low-density amorphous InGaZnO4 (5.53 g/cm³), Ga atom (bonded to 5 O; 3.87 Å from the defect) at an O vacancy holding one H (charge -1; as H on metal; the missing O was bonded to 1 In, 1 Ga and 2 Zn; nearest metals Zn at 1.9 Å, Ga at 1.9 Å, In at 2.3 Å, Zn at 2.4 Å and Ga at 3.5 Å) | HSE06 on r2SCAN geometries (remark: such values missed their lab check; a learned potential made the glass; it may ionize in a larger cell; metals trap two of the electrons, and in HSE06 such forms are almost never as stable as charge +1; the sign means little, as η is near 1) | C_Q (e²qQ/h) of ⁷¹Ga: 15.1 MHz